ZnSn2SiO5 (space group P-1, #2) was studied in r2SCAN+rVV10, where its density equals 4.68 g/cm³, its decomposition energy (negative if stable) equals 125 meV atom⁻¹ and its cohesive energy (E_coh) equals 5.00 eV atom⁻¹. Within r2SCAN+rVV10, YNiTiS5 (space group Pbam, #55) is found to have a density of 3.89 g/cm³, a decomposition energy (negative if stable) of 100 meV atom⁻¹, a cohesive energy (E_coh) of 5.07 eV atom⁻¹ and a DOS(EF) of 0.06 per eV per atom.